DFT results

| crystal | case | functional | remark | length of the breaking Al-N bond in the transition state [Å] | ν_imag of the transition state (magnitude, slab frozen) [cm^-1] | Bader charge on the adsorbate in the transition state (net) [e] | ΔZPE‡ (forward) [eV] |
|---|---|---|---|---|---|---|---|
| surface reaction Al(N(CH3)2)3* -> Al(N(CH3)2)2* + N(CH3)2* on RuAl(100) with Al termination, precovered with 11.2 F per nm² | supercell area of 1.61 nm² | rev-vdW-DF2 | the barrier may be too high, as the path starts above the reactants' lowest state; the layer rearranges into a higher form than its reference, and a lower one may exist; the search may have missed a lower arrangement of the layer | 2.84 | 113 | 0.79 | -0.16 |